Simulation summary

With r²SCAN, we obtain for a Zn atom (neighbours O at 1.91, 1.98, 1.99 and 2.06 Å; nearest metal Ga at 2.85 Å; 4.54 Å from the defect) at an O vacancy (charge +1; the missing O was bonded to 3 In and 1 Ga; nearest metals In at 2.3 Å, Ga at 2.3 Å, In at 2.4 Å, In at 2.5 Å and In at 3.6 Å) in InGaZnO4 (amorphous, low density, 4.75 g/cm³) (remark: a learned potential made the glass; this form is never the stable one in HSE06) a s contribution to the local spin moment in the PAW sphere of 0.002 electrons, a p-orbital spin population in the atom's PAW sphere of 0.002 electrons and a d component of the site-projected spin magnetisation (PAW sphere) of 0.002 electrons.